DFT results

With revTPSS, we obtain for VIrO4 (Cmmm) a calculated E$_{g}$ of 0.00 eV.
With PBEsol, we obtain for tetragonal CdZnCuMgSe$_{4}$ (#82) a bulk modulus B of 58 GPa.
With HSE06, we obtain for tetragonal Al$_{2}$AgLiSe$_{4}$ (#121) a calculated min. direct gap of 2.603 eV.
With r2SCAN+rVV10, we obtain for hexagonal VSi$_{2}$ a DOS near E$_{F}$ (about ±0.4 eV) of 0.441 states/eV per atom.